Simulation summary

- (101̄0)-oriented TaMoN₂ surface (space group P3̄m1), 10.0 Å film: PBE+rVV10L density of states within about 0.2 eV of the Fermi energy 0.418 states/eV per atom
- (112̄0)-oriented WC-type NbN surface, 5.9 Å film: PBEsol density of states within about 0.2 eV of the Fermi energy 0.604 states/eV per atom